Calculated properties

Formula	Space group	System	Theory	Result	observed
MoCrCl4F2	P4/m	-	PBE+U	largest local moment 2.59 Bohr magnetons; magnetisation μ_0M 0.00 T; min(E_non-FM) − E_FM -28 meV per magnetic atom	-
Os4YLaP4	P4/mmm	species: O2	r²SCAN	energy liberated on incorporation of O2 9.41 eV per molecule; O2 uptake by weight in the first reaction step 1.4 %	-
cobalt	P-3m1	-	r²SCAN	net magnetic moment μ 1.81 μ_B/atom	Co (P63/mmc): saturation moment per atom 1.7 μB (bulk)
Ir2YK3O9	P63/mmc	-	HSE06	net magnetic moment μ 0.00 μ_B/atom	-
sodium metaborate	P21/c	-	r²SCAN	shear modulus 29 GPa; E-modulus 73 GPa	-
PH4Cl3	Cm	no spin	r2SCAN+D4	density ρ 1.72 g/cm3	-
Cr2I3Br3	P1	-	r2SCAN+rVV10	net magnetic moment μ 0.75 μ_B/atom	-
HfZrO2S2	P4mm	-	G0W0@r2SCAN	G0W0-corrected r2SCAN minimum direct band gap 2.01 eV; offset of the smallest direct gap above the band gap in G0W0 starting from r2SCAN 0.00 eV	-
Rh2BaAsP	I4mm	-	r²SCAN	formation enthalpy -1.02 eV atom⁻¹	-
Ba2Pb	Pnma	-	HSE06	theoretical minimum direct band gap 0.38 eV	-
CuCsSe	Cmcm	-	PBE	formation enthalpy -0.70 eV atom⁻¹	-
LuDyS2	P4/mmm	-	r²SCAN	formation enthalpy -2.16 eV atom⁻¹	-
SnMg	P4/mmm	-	r²SCAN	cell volume per atom 23.5 Å³/atom	-
vanadium dioxyfluoride	Pmn21	-	r2SCAN+U+rVV10	cell volume per atom 11.4 Å³/atom	-
TiCoGe	P-62m	-	r²SCAN	net magnetic moment μ 0.00 μ_B/atom	-
InLiP2Se6	P-31c	gap: G0W0, wavelength: 475, thickness: 500	G0W0@r2SCAN	theoretical G0W0 band gap to which the spectrum is shifted 2.23 eV	-